Simulation summary

BaSb₂O₆ (barium antimonate) (#162), (112̄2) slab | r2SCAN+rVV10 | surface energy 1.08 J/m^2
T1-pentamolybdenum trisilicide(310) surface | r2SCAN | surface energy 2.68 J/m^2
Ta2Co (I4/mcm) | r2SCAN | square root of the Fermi-surface average of v_F² 3.15 10⁵ m/s | plasma frequency for light polarized along a 3.63 eV | b-axis plasma frequency 3.63 eV | c-axis plasma frequency 3.54 eV
Sc₅BS₄ (#87) | r2SCAN | incompressibility 102 GPa